Ti5Se4 [I4/m], (001) surface, 6.9 Å film by r²SCAN+SOC -> work function 3.8 eV
sodium chromate(100) [I-42m], 8.3 Å slab by WC (remark: doubtful: it includes the strain energy of another functional's geometry) -> surface energy 0.3 J/m²